Si₂GeSn (Pmm2), +1.5% biaxial strain parallel to (001)
functional: B3PW91
calculated E_gap: 1.1 eV

InGa3Al4As8 (C2), at 1.5 GPa
functional: vdW-DF-C09
calculated Eg^dir: 0.994 eV

BaSrCo₄P₈ (barium strontium cobalt phosphide) (P4/mmm)
functional: optB86b-vdW
electronic density of states near the Fermi level (within about 0.4 eV): 0.588 states/eV per atom

LiZnGe (P63/mmc)
functional: r2SCAN+SOC
formation energy from the elements: -0.2 eV atom⁻¹

Mn-Fe-Co-Pt compound MnFeCo₂Pt₆ (P2₁/m)
functional: DFT (PBEsol)
remark: not the ground state
V/N: 14 Å³ per atom

Ba₂ScBiZr₂O₉ (Cmmm)
functional: MACE-MPA-0 (machine-learned potential)
V/N: 15 Å³ per atom

HfZr₂Ni₄Ge₄ (hafnium zirconium nickel germanide) (Immm), ε_[100] = +1%, uniaxial
functional: PBEsol+DMFT
largest paramagnetic-state d-shell local moment at long times: 0.059 Bohr magnetons
maximum instantaneous local moment of a d shell: 1.001 Bohr magnetons
quasiparticle mass enhancement: 1.200

Mg-Y-Au-Cu compound Mg₃Y₃Au₂Cu (P6̄2m)
functional: DFT (PBEsol)
electronic density of states near the Fermi level (within about 0.2 eV): 0.778 states/eV per atom

NaGaCl₃Br (Cm), ε_[010] = -3.6%, uniaxial
functional: DFT-LDA
calculated Eg^dir: 3.637 eV

FeSbO₄ (I4₁md), -2.4% biaxial strain parallel to (001)
functional: DFT (PBEsol)
E_strain: 11.89 meV/atom
mean in-plane normal stress in the tension-positive convention: -7.354 GPa

VSeS (R3̄m), with the lattice vectors of TaSeS
functional: rev-vdW-DF2
magnetic moment: 0.3 μ_B/atom

Pb₂Mg₂SSe₃ (P3m1), with the lattice vectors of Pb₂Cd₂SSe₃
functional: DFT (PBEsol)
conduction-band effective mass: 0.43 m_e

Mg₂HgZnTe₄ (magnesium mercury zinc telluride) (Cm)
functional: MGGAC
calculated E_gap: 2.1 eV

Ge₉Sn (I4̄), -0.8% biaxial strain parallel to (001)
functional: DFT (PBEsol)
electronic density of states near the Fermi level (within about 0.2 eV): 0.016 states/eV per atom
E_strain: 1.164 meV/atom
mean in-plane normal stress in the tension-positive convention: -0.946 GPa

FrAg₂CuS₂ (francium silver copper sulfide) (C2/m)
functional: GAM
hole effective mass (harmonic mean over directions): 0.917 m_e
shear modulus (VRH average): 5.33 GPa
Hill-averaged Young's modulus: 13.80 GPa
Poisson's ratio (Hill): 0.294
vL (polycrystal): 1.994 km s⁻¹

In₂Ga₃P₄Sb (R3m), ε_[112̄0] = -3%, uniaxial
functional: DFT (PBEsol)
V/N: 23 Å³ per atom